First-principles data

SiO₂(0001) (α-quartz, 9.7 geminal SiOH/nm²), etch step (*O)2SiF2 + H2S(g) → (*O)SiF2(SH) + *OH (H2S breaking the Si-O back bond), 1.44 nm² cell
functional: r2SCAN+rVV10
Δμ⊥ per cell (initial surface → adsorbed products, outward positive): -0.08 e Å

Si(111) slab whose topmost Si atoms each carry one H, reaction Si-H* + AlCl3 → Si-AlCl2* + HCl (ligand exchange on a hydrogen-ended surface), 1.15 nm² cell
functional: r2SCAN+rVV10
out-of-plane dipole moment change per cell from the starting surface to the transition state (outward positive): -0.26 e Å
TS partial charge on the reacting Si atom (Hirshfeld partitioning): -0.04 e
TS partial charge on the reacting H atom (Hirshfeld partitioning): 0.04 e
TS partial charge on the reacting Al atom (Hirshfeld partitioning): 0.33 e
TS partial charge on the reacting Cl atom (Hirshfeld partitioning): 0.04 e
μ_after − μ_before for the surface in this step (per cell, outward component, without any gaseous product): -0.24 e Å

β-Si₃N₄(0001) with 6.0 × 10¹⁴ NH₂/cm² and 6.0 × 10¹⁴ NH/cm², etch step (*N)HfF3 + H2O(g) → *NH + HfF3(OH)(g) (H2O breaking the last Hf-N back bond; once the site has reacted with 2 HF; Hf in place of the reacting Si atom; the site also has a dative bond to *NH2), 1.50 nm² cell
functional: r2SCAN+rVV10
outward dipole difference per cell, μ_final − μ_initial, between the surfaces after and before the step, with any gaseous product desorbed: 0.69 e Å

(100) surface of Si₀.₅Ge₀.₅ in the 2×1 reconstruction with one Cl at each end of every dimer, etch step (*GeCl)(*Si)2SiCl + HCl(g) → (*Si)2SiCl2 + *GeHCl (HCl breaking the Si-Ge dimer bond), at the Si that starts bonded to Cl at 2.05, Si at 2.34, Si at 2.36 and Ge at 2.47 Å, whose 2.47 Å bond breaks, 1.22 nm² cell
functional: r2SCAN+rVV10
remark: one random arrangement of the alloy
change in surface-normal dipole per cell at the TS vs. the pre-reaction surface (outward positive): 0.15 e Å
Hirshfeld charge at the saddle point on the Ge atom taking part in the reaction: 0.05 e
Hirshfeld charge at the saddle point on the Si atom taking part in the reaction: 0.15 e
Hirshfeld charge at the saddle point on the Cl atom taking part in the reaction: 0.09 e
Hirshfeld charge at the saddle point on the H atom taking part in the reaction: 0.03 e
Δμ⊥ per cell (initial surface → adsorbed products, outward positive): 0.00 e Å